formula; symmetry; functional; atomic volume [A^3/atom]
K3O8SnTl3; No. 166; r2SCAN meta-GGA; 16.4